Computed values

formula	symmetry	case	method	ionization energy [eV]	experiment
CuCd2InSe4	Cm, no. 8	(010) slab, slab thickness = 10.5 Å	vdW-DF2	5.3	-
TlCdCrCl6	P312, no. 149	(11-20) slab, slab thickness = 13.0 Å	DFT-HSE06	8.0	-
K2MgH4	I4/mmm	(001) surface, 20.1 Å film	PBEsol+D3	3.6	-
MoInO4	P21/c, no. 14	(001) slab, slab thickness = 7.3 Å	DFT-r2SCAN	6.4	-
PbGe2F6	C2/m	(010) surface, 10.4 Å film	HISS+SOC	7.0	-
Cs2Y2S3Te	P3m1, no. 156	(11-20) slab, slab thickness = 8.3 Å	r2SCAN+D3(BJ)	4.0	-
alpha-Rb2Te	Pnma	(001) surface, 10.9 Å film	HSE12s+SOC	3.4	Rb2Te (phase not stated): ionisation energy 3.7 eV (photoemission threshold)
SrAl2As2	P63/mmc	(11-20) surface, 4.0 Å film	DFT (LDA)	3.7	-
Sc2Ga3AlN6	C2/m	(100) surface, 13.6 Å film	mBEEF	4.4	-
CsNa2TaS4	I-42m, no. 121	(100) slab, slab thickness = 7.2 Å	DFT-PBEsol	5.9	-
B7N4P3	Cm, no. 8	freestanding sheet, thickness 1 layer	DFT-r2SCAN	4.2	-
CoVO4	C2/m, no. 12	(100) slab, slab thickness = 16.6 Å	DFT-PBEsol	7.6	-
Ga5P2As2Sb	C2, no. 5	(100) slab, slab thickness = 8.9 Å	DFT-r2SCAN	4.9	-
ordered In1.5Al0.5O3	P-6m2, no. 187	(11-20) slab, slab thickness = 5.1 Å	HISS	7.3	-
Ba2Pt3	Cmce, no. 64	(110) slab, slab thickness = 4.9 Å	DFT-HSE06	3.2	-
Hg3STe2	Cmc21	(010) surface, 11.5 Å film	DFT-HSE06	5.6	-
RbSbO2	C2/c, no. 15	(001) slab, slab thickness = 4.7 Å	HSE12s+SOC	5.1	-
Cd3Hg2STe4	P1	(010) surface, 4.5 Å film	DFT-HSE06	5.8	-
KRhSe2	R-3m, no. 166	(11-20) slab, slab thickness = 9.6 Å	rev-vdW-DF2	3.8	-
SrS2O6	-	Cl substituting for S (Cl_{S}) in a sheet, Cl doping level: 7.14%	HISS	7.6	-
KScO2	P63/mmc, no. 194	(11-20) slab, slab thickness = 6.4 Å	DFT-HSE06	4.4	-
In2Ga2AlSb5	I-4m2, no. 119	(100) slab, slab thickness = 6.7 Å	HSE12s	5.0	-
Al2B2P3As	P3m1	(11-20) surface, 3.5 Å film	PBEsol+D3	5.2	-
TlCl	Fm-3m, no. 225	(001) slab, slab thickness = 9.5 Å	DFT-PBEsol	5.4	-
GaAl4As4Sb	I-4m2	(100) surface, 6.1 Å film	DFT-HSE06	5.3	-
ordered AgTe0.5S0.5	Cmc21, no. 36	(100) slab, slab thickness = 6.7 Å	DFT-HSE06	5.2	-
In4NP3	-	slab model of the (11-20) surface, thickness ~10 Å, As replacing the outermost P atoms	HISS	5.7	-
CsRbHOCl	Cm	(010) surface, 10.8 Å film	HSEsol	4.9	-
AgCd2AlS4	I-42m	(100) surface, 11.5 Å film	HSE03	6.8	-
Li3LaAs2	P-3m1	(10-10) surface, 14.9 Å film	vdW-DF2	4.3	-
Rb2ZrBr6	-	(111) film, about 12 Å thick (on the ordered crystal's own axes), with Tl for the outermost Rb	HISS	8.0	-
Rb2NaMnO4	P21/m, no. 11	(010) slab, slab thickness = 14.9 Å	DFT-HSE06	5.2	-